Simulation summary

compound & symmetry & theory & result \\
\hline
Li$_8$Se$_3$S & Pm$\bar{3}$m & MACE-MPA-0 (machine-learned potential) & shear modulus (Hill average) 27.59 GPa; Young's modulus (Hill average) 65.03 GPa; highest zone-centre vibration of the computed cell 421.2 cm⁻¹; energy of mixing from Li2Se and Li2S in the Fm-3m structure 6.782 meV/atom; Poisson's ratio (Hill average) 0.178; longitudinal speed of sound in a polycrystal 5.278 km/s \\
TiSiN$_2$O & Cm & SevenNet-0 (machine-learned potential) & shear modulus (Hill average) 58.31 GPa; Young's modulus (Hill average) 150.8 GPa; highest zone-centre vibration of the computed cell 997.1 cm⁻¹; Poisson's ratio (Hill average) 0.293; longitudinal speed of sound in a polycrystal 8.189 km/s; transverse speed of sound in a polycrystal 4.431 km/s \\
In2Ga3AsN4 & P1 & PBEsol & shear modulus (Hill average) 64.11 GPa; Young's modulus (Hill average) 165.7 GPa; highest zone-centre vibration of the computed cell 591.6 cm⁻¹; energy of mixing from In2Ga3As5 and In2Ga3N5 in the C2 structure 114.4 meV/atom; Poisson's ratio (Hill average) 0.292; Vickers hardness (empirical estimate) 9.681 GPa \\
Hf$_2$TiMoSi$_8$ & P2 & SevenNet-0 (machine-learned potential) & shear modulus (Hill average) 48.53 GPa; Young's modulus (Hill average) 131.3 GPa; highest zone-centre vibration of the computed cell 329.8 cm⁻¹ \\